{"formula": "C1 Cs1 O3", "sg": "No. 167", "xc": "r2SCAN meta-GGA", "spectral reflectance at 589 nm [%]": 1.856, "index of refraction at 589 nm": 0.763, "extinction coefficient at 589 nm": 0.043, "index of refraction at 193 nm": 1.533, "extinction coefficient at 193 nm": 0.062}
{"formula": "Ba2AuTlO4", "sg": "P4/mmm", "case": "on the lattice of Ba2AuInO4", "xc": "SCAN", "spectral reflectance at 589 nm [%]": 16.32, "index of refraction at 589 nm": 2.355, "extinction coefficient at 589 nm": 0.043, "index of refraction at 193 nm": 1.762, "extinction coefficient at 193 nm": 1.041}
{"formula": "ruthenium aluminide", "sg": "No. 123", "xc": "DFT (PBEsol)", "spectral reflectance at 589 nm [%]": 28.73, "extinction coefficient at 589 nm": 1.483, "extinction coefficient at 193 nm": 1.054}
{"formula": "Ca1 S3 Sn2", "sg": "No. 139", "xc": "mTASK", "spectral reflectance at 589 nm [%]": 38.89, "index of refraction at 589 nm": 3.979, "extinction coefficient at 589 nm": 1.119, "index of refraction at 193 nm": 1.314, "extinction coefficient at 193 nm": 1.599}